Computed values

orthorhombic Ca$_{5}$ScAu$_{6}$ [Cmmm, #65]; r2SCAN meta-GGA; reflectance (λ = 450 nm) 45 %; reflectance (λ = 550 nm) 39 %; reflectance (λ = 633 nm) 60 %; reflectance (λ = 650 nm) 66 %
C6H12N2O4Pd [P-1]; r2SCAN+rVV10; energy spacing of the two uppermost valence bands 0.00 eV
orthorhombic Y$_{2}$Ir$_{2}$Sn [Immm, #71]; r2SCAN meta-GGA; elastic modulus c$_{11}$ 216 GPa; elastic modulus c$_{12}$ 112 GPa; elastic modulus c$_{13}$ 96.9 GPa; elastic modulus c$_{22}$ 253 GPa; elastic modulus c$_{23}$ 59.8 GPa; elastic modulus c$_{33}$ 174 GPa
triclinic C$_{12}$H$_{11}$ClN$_{4}$O$_{2}$ [P$\bar{1}$, #2]; r2SCAN+rVV10; calculated band-gap energy 2.89 eV
Sc4Pt2CuZn [R-3m]; r2SCAN meta-GGA; small-sphere absorption in water over the 400–700 nm range 26 μm²/μm³; small-sphere absorption in water over the 700–1350 nm range 7.6 μm²/μm³
tetragonal Ra$_{2}$LuO$_{3}$Cl [P4/nmm, #129]; r2SCAN meta-GGA; average volume per atom 21.0 Å^3/atom
trigonal NaTlReF$_{6}$ [P$\bar{3}$1c, #163]; r2SCAN shifted to the HSE06 gap; static refractive index n(0) 1.54; ε$_{∞}$ 2.37; 589 nm refractive index 1.56; long-wavelength Δn 0.001; birefringence at a wavelength of 589 nm 0.001; ν$_{d}$ 46
tetragonal CaFeRuB$_{2}$ [I$\bar{4}$m2, #119]; r2SCAN meta-GGA; interband part of Im ε(ω) at a photon energy of 0.5 eV 13; interband part of Im ε(ω) at a photon energy of 0.75 eV 26; interband part of Im ε(ω) at a photon energy of 1 eV 36; interband part of Im ε(ω) at a photon energy of 1.25 eV 19; interband part of Im ε(ω) at a photon energy of 1.5 eV 17; interband part of Im ε(ω) at a photon energy of 2 eV 10
tetragonal La$_{2}$Ir$_{5}$P$_{2}$ [P4/mmm, #123]; r2SCAN meta-GGA; average volume of lanthanum atoms by Bader partitioning 17.8 Å³; average volume of iridium atoms by Bader partitioning 18.8 Å³; average volume of phosphorus atoms by Bader partitioning 14.2 Å³
monoclinic ordered SnSe$_{0.5}$S$_{1.5}$ [Pm, #6]; r2SCAN+rVV10; electron occupation of the 5s subshell per tin atom 1.2; occupied Sn 5s band centre relative to the VBM -7.63 eV; electron occupation of the 5p subshell per tin atom 2.0; electron occupation of the 4p subshell per selenium atom 4.4; occupied Se 4p band centre relative to the VBM -1.84 eV; electron occupation of the 3p subshell per sulfur atom 4.5
monoclinic Hf$_{2}$Ti$_{4}$Ga$_{3}$C$_{3}$ [C2/c, #15]; r2SCAN meta-GGA; d$_{NN}$(Ti–C) 2.11 Å; d$_{NN}$(Hf–C) 2.25 Å; d$_{NN}$(Ti–Ga) 2.78 Å
orthorhombic La$_{3}$ZnGe$_{2}$ [Pnma, #62]; r2SCAN meta-GGA; average volume per atom 27.3 Å^3/atom